## ScRh2Zn [P4/mmm]
DFT (r2SCAN) results
dNN(Rh–Zn): 2.67 Å
dNN(Sc–Rh): 2.67 Å

## La6MgCo2 [C2/m]
DFT (r2SCAN) results
dNN(La–Co): 2.31 Å
dNN(La–Mg): 3.45 Å

## TaGa3 [I4/mmm]
DFT (r2SCAN) results
closest Ga–Ga contact distance: 2.68 Å
dNN(Ta–Ga): 2.68 Å

## C5H6N10O [P-1]
r2SCAN+rVV10 results
dNN(H–N): 1.01 Å
dNN(C–N): 1.30 Å
dNN(O–N): 1.35 Å

## La4NiAg3 [P4/mmm]
DFT (r2SCAN) results
dNN(La–Ni): 3.09 Å
dNN(La–Ag): 3.27 Å

## Sc2Mo2C3 [C2/m]
DFT (r2SCAN) results
dNN(Mo–C): 2.02 Å
dNN(Sc–C): 2.22 Å

## Cs2BaCdBr6 [P21/c]
r2SCAN+rVV10 results
dNN(Cd–Br): 2.77 Å
dNN(Ba–Br): 3.14 Å
dNN(Cs–Br): 3.60 Å

## Nb2VB4 [Immm]
DFT (r2SCAN) results
closest B–B contact distance: 1.71 Å
dNN(Nb–B): 2.34 Å
dNN(V–B): 2.39 Å